According to WC, Pt<sub>6</sub>AgAu intermetallic in P4/mmm (1 + 1 superlattice) has a DOS near E<sub>F</sub> (about ±0.4 eV) of 0.996 states/eV per atom. According to PBEsol, WCo<sub>4</sub>Cu intermetallic in F-43m has a 589 nm reflectivity of 65.09 %, a 589 nm refractive index of 3.389 and a 193 nm refractive index of 1.187. According to PBEsol, Zr4RuRh3 in Amm2 has a DOS near E<sub>F</sub> (about ±0.4 eV) of 0.520 states/eV per atom. At the PET-MAD-S 1.6 (machine-learned potential) level, Pt<sub>2</sub>Ag<sub>5</sub>Au<sub>5</sub> intermetallic in Pmma (2 + 2 superlattice) shows a K<sub>0</sub> of 117 GPa. According to r2SCAN, CaRu2Ni3 in P6/mmm has a net magnetization of 0.85 μB per atom. At the LAK level, Ag<sub>2</sub>SiTeSe<sub>2</sub> in Cmc2<sub>1</sub> shows a median energy of optical excitations of 4.725 eV. According to r²SCAN+rVV10, a two-dimensional structure of nickel tin telluride (Ni<sub>2</sub>SnTe<sub>2</sub>) (two layers, turned 180°, Te over Sn) has a DOS near E<sub>F</sub> (about ±0.2 eV) of 0.585 states/eV per atom. According to r2SCAN, niobium boride (Nb<sub>2</sub>B<sub>3</sub>) in Cmcm has a unit-cell parameter a of 3.307 Å, a b lattice parameter of 19.50 Å, a c-axis lattice parameter of 3.126 Å, a theoretical density of 7.192 g cm⁻³, a mean distance to the closest neighbouring atom of 2.049 Å and an average distance from Nb to its 7 nearest neighbors of 2.427 Å. At the PBEsol level, Ta<sub>3</sub>Ti<sub>3</sub>WIr<sub>5</sub> intermetallic in Cmmm (2 + 2 superlattice) shows a volume per atom of 15.3 Å3/atom. According to BLYP, Nb<sub>2</sub>Pd<sub>3</sub>Pt<sub>3</sub> intermetallic in Pmmn (2 + 2 superlattice) (remark: doubtful: it includes the strain energy of another functional's geometry) has an E<sub>form</sub> of -0.48 eV/atom. According to PBEsol, Nb<sub>5</sub>Mn intermetallic in Cmmm has a volume per atom of 16.2 Å3/atom. According to r2SCAN, GeAsSe in C2/m (remark: doubtful) has an electron effective mass m* of 0.15 m_e. At the PET-OMat-S+D3(BJ) (machine-learned potential) level, monoclinic Cu<sub>2</sub>GeS<sub>3</sub> shows a volume per atom of 18.0 Å3/atom. According to PET-MAD-S 1.6 (machine-learned potential), PdCu<sub>4</sub>Au<sub>2</sub> intermetallic in P-4m2 has a Voigt–Reuss–Hill shear modulus of 38.63 GPa, a Hill-averaged Young's modulus of 105.3 GPa, an elastic tensor component C<sub>11</sub> of 163.9 GPa, an elastic tensor component C<sub>12</sub> of 115.0 GPa, an elastic tensor component C<sub>13</sub> of 113.3 GPa and an elastic tensor component C<sub>33</sub> of 145.5 GPa. At the r2SCAN level, cesium palladium bismuth antimonide (Cs<sub>2</sub>PdBiSb) in C2/m (2 + 2 superlattice) (remark: doubtful: differences from other cells or methods may come from unequal k-meshes, smearings or other settings) shows a volume per atom of 40.8 Å3/atom. According to r2SCAN, SnGe<sub>4</sub>C in Cm (remark: doubtful: the k-mesh, or the interpolation on it, may be too coarse) has a DOS near E<sub>F</sub> (about ±0.4 eV) of 0.104 states/eV per atom. At the PBEsol level, MoNi<sub>3</sub>Pd<sub>4</sub> intermetallic in P-4m2 shows a DOS near E<sub>F</sub> (about ±0.4 eV) of 1.290 states/eV per atom. According to HSE06, lautite (CuAsS) in Pnma (remark: doubtful) has a computed band-gap energy of 0.62 eV. At the HSE06 level, GdLuTi<sub>4</sub>Ir<sub>4</sub> intermetallic in P4/nmm (2 + 2 superlattice) shows a computed band-gap energy of 0.00 eV. At the r2SCAN level, Ba2Ca2SeSTe2 in Pm (1 + 1 superlattice) shows a theoretical density of 4.458 g cm⁻³, a mean distance to the closest neighbouring atom of 3.108 Å, a unit-cell parameter a of 7.908 Å, a b lattice parameter of 4.546 Å, a c-axis lattice parameter of 7.913 Å and an angle between the a and c axes of the conventional cell of 109.3 degrees. According to HSE06, lanthanum yttrium tantalum oxide (LaYTa<sub>2</sub>O<sub>8</sub>) in Cm (1 + 1 superlattice) has a volume per atom of 13.4 Å3/atom. According to MACE-MPA-0 (machine-learned potential), Zr<sub>4</sub>Ag intermetallic in I4/mmm has a volume per atom of 22.1 Å3/atom. According to PBEsol, Ti<sub>6</sub>NiPt intermetallic in F4<sub>1</sub>32 (2 + 2 superlattice) has a volume per atom of 15.0 Å3/atom. At the EAM (force field) level, NiPtCu<sub>6</sub> intermetallic in I4mm (1 + 1 superlattice) shows a Θ<sub>D</sub> (elastic) of 337.5 K. At the r2SCAN level, silver copper zirconium sulfide (AgCuZrS<sub>3</sub>) in Cmcm shows an E<sub>form</sub> of -0.98 eV/atom. According to TM, Cd2SiGeN4 in I-4 (1 + 1 superlattice) has a volume per atom of 12.4 Å3/atom. According to SCAN+rVV10, MgSiAsP in P-4 (2 + 2 superlattice) has an E<sub>form</sub> of -0.45 eV/atom. At the HSEsol level, hafnium titanium tungsten nitride (HfTiW<sub>4</sub>N<sub>2</sub>) in P4mm (1 + 1 superlattice) shows a DOS near E<sub>F</sub> (about ±0.4 eV) of 0.445 states/eV per atom. At the TASK level, ordered Mg<sub>0.5</sub>Zn<sub>0.5</sub>Se in Cmmm (1 + 1 superlattice) shows a m<sub>h</sub>* (harmonic average over directions) of 0.767 m_e. At the SevenNet-0 (machine-learned potential) level, CoRhIn<sub>4</sub> intermetallic in Pmmm (1 + 1 superlattice) shows a K<sub>0</sub> of 92 GPa. According to RPA@r²SCAN, LiTaFeSn intermetallic in F-43m has an E<sub>form</sub> of -0.24 eV/atom. At the PBEsol level, silver scandium aluminum oxide (Ag<sub>2</sub>ScAlO<sub>4</sub>) in P2/c (2 + 2 superlattice) shows an E<sub>form</sub> of -2.14 eV/atom.